First-principles data

BEEF-vdW on rev-vdW-DF2 geometries run on bare Cu(100), ordered monolayer of the sulfonic acid C10H5F17O3S (R-SO3H → RSO3* + ½ H2, R = 1H,1H,2H,2H-perfluorodecyl), 2.25 molecules per nm², 1 per cell (remark: not checked against measurements) finished: reaction energy per molecule (from the uncoated surface and the gas, negative if favourable) = -1.67 eV, work function of the uncoated surface = 4.73 eV
BEEF-vdW on rev-vdW-DF2 geometries run on bare tetragonal SrTiO3(001), SrO-ended, ordered monolayer of the alcohol C4H10O (R-OH → RO* + H*, R = butyl, H* on a surface anion), surface density 3.3 molecules per nm², 1 in each cell (remark: not checked against measurements) finished: reaction energy per molecule (from the uncoated surface and the gas, negative if favourable) = -1.29 eV
rev-vdW-DF2 run on bare RuAl(110), ordered monolayer of the carboxylic acid C5H10O2 (R-COOH → RCOO* + ½ H2, R = butyl), 3.99 molecules per nm², 1 per cell (remark: not checked against measurements; r2SCAN+rVV10's magnetism here may be an artefact) finished: reaction energy per molecule (from the uncoated surface and the gas, negative if favourable) = -1.58 eV, reaction energy per area (from the uncoated surface and the gas, negative if favourable) = -6.3 eV/nm², work function of the uncoated surface = 4.95 eV
optB88-vdW on rev-vdW-DF2 geometries run on bare Ni(111), ordered monolayer of the phosphonic acid C11H25O4P (R-PO(OH)2 → RPO3H* + ½ H2, R = 11-hydroxyundecyl), 4.81 molecules per nm², 1 per cell (remark: not checked against measurements) finished: reaction energy per molecule (from the uncoated surface and the gas, negative if favourable) = -2.93 eV
rev-vdW-DF2 run on clean rhodium (111) surface, ordered monolayer of the carboxylic acid C9H18O2 (R-COOH → RCOO* + ½ H2, R = octyl), surface density 4.6 molecules per nm², 2 in each cell (remark: not checked against measurements) finished: reaction energy per molecule (from the uncoated surface and the gas, negative if favourable) = -1.44 eV, reaction energy per area (from the uncoated surface and the gas, negative if favourable) = -6.6 eV/nm², work function of the uncoated surface = 5.46 eV
optB88-vdW on rev-vdW-DF2 geometries run on clean gold (111) surface, ordered monolayer of the alcohol C12H26O (R-OH → RO* + ½ H2, R = dodecyl), surface density 3.92 molecules per nm², 2 in each cell (remark: not checked against measurements; without the herringbone reconstruction) finished: reaction energy per molecule (from the uncoated surface and the gas, negative if favourable) = -0.51 eV
BEEF-vdW on rev-vdW-DF2 geometries run on clean tantalum (110) surface, ordered monolayer of the sulfonic acid C18H38O3S (R-SO3H → RSO3* + ½ H2, R = octadecyl), surface density 4.35 molecules per nm², 1 in each cell (remark: not checked against measurements) finished: reaction energy per molecule (from the uncoated surface and the gas, negative if favourable) = -3.45 eV, work function of the uncoated surface = 5.01 eV
optB88-vdW on rev-vdW-DF2 geometries run on bare monoclinic HfO2(-111), ordered monolayer of the carboxylic acid C7HF5O2 (R-COOH → RCOO* + H*, R = pentafluorophenyl, H* on a surface anion), 3.44 molecules per nm², 3 per cell (remark: not checked against measurements) finished: reaction energy per molecule (from the uncoated surface and the gas, negative if favourable) = -3.07 eV
optB88-vdW on rev-vdW-DF2 geometries run on bare TiN(100), ordered monolayer of the phosphonic acid C11H23O3P (R-PO(OH)2 → RPO3H* + ½ H2, R = undec-10-enyl), 3.74 molecules per nm², 1 per cell (remark: not checked against measurements) finished: reaction energy per molecule (from the uncoated surface and the gas, negative if favourable) = -4.44 eV
rev-vdW-DF2 run on clean AlN(10-10), ordered monolayer of the amine C18H39N (R-NH2 → RNH2*, R = octadecyl), surface density 2.59 molecules per nm², 2 in each cell (remark: not checked against measurements; protons moved, so the layer isn't quite the equation's product) finished: reaction energy per molecule (from the uncoated surface and the gas, negative if favourable) = -3.93 eV, reaction energy per area (from the uncoated surface and the gas, negative if favourable) = -10.2 eV/nm²
rev-vdW-DF2 run on bare Co(0001), ordered monolayer of the alkyne C12H5F17 (R-C≡CH → RCC* + ½ H2, R = 1H,1H,2H,2H-perfluorodecyl), 2.72 molecules per nm², 1 per cell (remark: not checked against measurements) finished: reaction energy per molecule (from the uncoated surface and the gas, negative if favourable) = -2.83 eV, reaction energy per area (from the uncoated surface and the gas, negative if favourable) = -7.7 eV/nm², work function of the uncoated surface = 5.23 eV
rev-vdW-DF2 run on bare NiAl(110), ordered monolayer of the thiol C11H24OS (R-SH → RS* + ½ H2, R = 11-hydroxyundecyl), 4.33 molecules per nm², 1 per cell (remark: not checked against measurements) finished: reaction energy per molecule (from the uncoated surface and the gas, negative if favourable) = -2.10 eV, reaction energy per area (from the uncoated surface and the gas, negative if favourable) = -9.1 eV/nm², work function of the uncoated surface = 4.95 eV